| crystal | symmetry | theory | result |
|---|---|---|---|
| NbTa2C2 | R-3m | SG4 | density of states within about 0.2 eV of the Fermi energy 0.316 states/eV per atom |
| CoPt2Ni | P4/mmm | HSE06 | density of states within about 0.2 eV of the Fermi energy 0.427 states/eV per atom; spin polarisation near the Fermi level -54.58 %; highest spin moment of any atom 2.439 μB |